First-principles data

- Sr2RhIrO6 [C2/m]: r2SCAN field gradient Vzz (Ir) 2.63 ×10²¹ V/m², field gradient's asymmetry (Ir) 0.99, quadrupole coupling size (Ir) 52.0 MHz, highest NQR line (Ir) 29.9 MHz